Calculations on the reaction O-H* + SiH4 → O-SiH3* + H2 on amorphous SiO2 with 4.1 OH per nm² (1.45 nm² cell, gas at 10 Pa) with transition-state theory on r2SCAN+rVV10 (remark: not checked against measurements; one patch of a glass that a learned potential made; the slab has a lower form) yield a log10 of the prefactor of desorption of the gaseous product in s⁻¹ (250 °C) of 11.8 and a log10 of the rate constant of desorption of the gaseous product in s⁻¹ (250 °C) of 12.4.
With CCSD(T)//ωB97X-D3(BJ), we obtain for the gas-phase protolysis ZnCl2 + CH3OH → Zn(CH3O)Cl + HCl a reaction enthalpy at 298 K of 90.5 kJ/mol.
Calculations on the thermal ALD process for Al3Sc with ScBr3 as the first precursor and AlH(CH3)2 as the second reactant on Al- and Sc-co-terminated Al3Sc(111) (doses: 10 Pa for 2 s then 100 Pa for 10 s, with 5 s purges) with a mean-field microkinetic model on r2SCAN+rVV10//rev-vdW-DF2 (worse than guessing on published processes) (remark: this model missed its lab check; saturation is unsure, as dense layers rebuild the surface; no growth of Al3Sc, with solid Al4C3 favoured; that may be false, as this functional puts deposition too far uphill) yield a net Al growth per cycle (100 °C) of 0.00 atoms/nm² and a net Sc growth per cycle (100 °C) of 0.00 atoms/nm².
With ωB97M-V/SMD//B3LYP-D4, we obtain for the aqueous cleavage of the Si-O bond of Si(OH)3-OTi(OH)3 (a cluster model of a silicate of Ti) by OH⁻ (3 further explicit waters, etchant at 1 mol/L, associative path) (remark: this method missed its lab check; the change with temperature is unreliable; the metal has fewer neighbors than in many solids, so may react far more easily than its film; the metal may hold too few waters; forms with a further bridge, which can be much lower, were left out) a Gibbs energy barrier at 80 °C (largest rise from the reactants or any minimum reached first) of 82.9 kJ/mol and a log10 of the Eyring rate per bond in s⁻¹ (80 °C, 1 mol/L of etchant) of 0.6.
Calculations on the reaction Si-F + NH3 → Si-NH2 + HF of one molecule with one Si-F bond in amorphous fluorinated silicon oxide (SiOF) with 7 at.% fluorine (simulation cell Si36F8O68) (at one 1.58 Å bond picked for a low transition state, with the attacked Si bonded to F at 1.58, O at 1.60, O at 1.61 and O at 1.62 Å, and the leaving F to Si at 1.58 Å, the 1st of 2 such) with r2SCAN on r2SCAN+rVV10 geometries (remark: the same calculation in r2SCAN+rVV10 missed its lab check on reaction energies; the glass is a bond-switching model) yield a reaction energy (from the free gas and the empty glass, with the by-product removed to the gas, negative if favourable) of 0.79 eV.
With r2SCAN on r2SCAN+rVV10 geometries, we obtain for a surface Ni atom (bonded to 5 Si, and to Zr of the adsorbate; 1.3 Å below the adsorbate-free surface's top heavy atom) beside intact adsorbed ZrCl4 on clean NiSi(010) slab (Miller indices referred to the Pnma cell with b shortest) (θ = 0.89 nm⁻²) (remark: the thin slab distorts; the surface is metastable, as it has a lower form; a bond of the surface opens) a Bader charge of Ni (ground state) of -0.54 e and a Bader charge of Ni (with the core hole, counting its charge) of -0.15 e.
Calculations on Mo–O bond cleavage in MoO2(OH)-OMoO2OH (a cluster model of MoO3) by Cl⁻ in aqueous solution (3 additional explicit waters, etchant concentration 1 mol/L, via initial coordination of the entering group to the metal) with r2SCAN-D4/SMD//B3LYP-D4 (remark: this method missed its lab check; the metal has fewer neighbors than in many solids, so may react far more easily than its film; the metal may hold too few waters; ωB97M-V's barriers on metals are below measured ones; forms with a further bridge, which can be much lower, were left out) yield a Gibbs energy barrier at 25 °C (largest rise from the reactants or any minimum reached first) of 34.2 kJ/mol and a log10 of the Eyring rate per bond in s⁻¹ (25 °C, 1 mol/L of etchant) of 6.8.
With HSE06 on r2SCAN+rVV10 geometries, we obtain for a substrate-free HfO2 film 8 cation layers thick, cut parallel to the (112) plane of the tetragonal P42/nmc crystal (indexed using lattice constants 3.6 × 3.6 × 5.2 Å, double-sided O adsorption as peroxo species, +1 O per face per lateral cell of 36 Å²) (remark: not checked against measurements; the k-mesh can miss a band edge) an ionisation energy (face with the higher vacuum level) of 7.74 eV, an ionisation energy (face with the lower vacuum level) of 6.60 eV, an electron affinity (face with the higher vacuum level) of 3.39 eV, an electron affinity (face with the lower vacuum level) of 2.26 eV and a theoretical band gap (counting any surface states) of 4.34 eV.
With optB88-vdW//rev-vdW-DF2, we obtain for the dissociation of adsorbed SiClN(CH3)2 into adsorbed SiN(CH3)2 and adsorbed Cl on the Si-terminated (021) surface of C49-TiSi2 (indexed with a < c < b) (remark: not checked against measurements) a reaction energy (each species adsorbed separately) of -0.41 eV.
With DFT-PBEsol, we obtain for the perovskite compound LaAlO3 ((110) film at -2% biaxial strain, space group Imma, pseudocubic axes a ≤ b, single domain at 0 K and fixed strain) (remark: not checked against measurements) a permittivity between fields of ±1 MV/cm (normal to the film) of 24.2, a polarization induced by 1 MV/cm (normal to the film) of 2.05 μC/cm² and an energy density stored at 1 MV/cm (normal to the film) of 1.03 J/cm³.
With hybrid DFT (HSE06), we obtain for the point defect C(O) in monoclinic zirconia (P2_1/c) (charge +2, spin 1, on the O site with 3 Zr at a mean 2.09 Å, about C1 symmetry, nucleus: Zr with 6 O at 2.03 to 2.32 Å and 1 C at 2.44 Å, 2.44 Å from the atom with the most spin) (remark: this charge is never the stable one; the ground state is unsure) a quadrupole coupling eQVzz/h of ⁹¹Zr of -34.5 MHz, a field-gradient asymmetry η of 0.83, a net spin on the atom (in its Voronoi cell) of 0.082 electrons, a net s spin on the atom (in its PAW sphere) of 0.012 electrons, a net p spin on the atom (in its PAW sphere) of 0.005 electrons and a net d spin on the atom (in its PAW sphere) of 0.045 electrons.
Calculations on polar orthorhombic HfO2 (space group 29) with cation-site Sc at 6.25% and compensating O vacancies on 1.56% of the O sublattice (σ = 0, Hf30Sc2O63 SQS (one configuration), monodomain, direction 1 = longest axis, direction 3 = +P defined from the fluorite structure) with r2SCAN+rVV10 yield a clamped-ion piezoelectric constant e33 of 0.59 C/m², an internal-strain part of the piezoelectric constant e33 of -1.84 C/m² and a clamped-ion elastic constant C33 of 449 GPa.